Simulation summary

O-site As (As_O) in BaSrCa2Sb2O (I4mm) (1 in 5) was studied in r²SCAN, where its lattice parameter along the a axis equals 4.920 Å, its unit-cell parameter c equals 17.61 Å, its average distance from the dopant site to its 5 nearest neighbors equals 2.758 Å and its volumetric strain based on volume per atom equals 4.114 %.

Within GGA-PBEsol, a neutral In-on-Ni antisite in LiZrNiIn (F-43m) (32-atom cell) (remark: doubtful: the moment doesn't fit the electron count, so bands are partly filled on this k-mesh) is found to have a computed maximum gap around the Fermi energy of 0.665 eV and a computed E_LUMO − E_HOMO of 0.000 eV.

A (10-10) slab of D019 Ni3Al (8.7 Å film) was studied in GGA-PBEsol, where its net magnetic moment μ equals 0.12 μB per atom.

ordered Hg0.75Zn0.25Se (I-42m) was studied in r²SCAN, where its computed band gap equals 0.00 eV.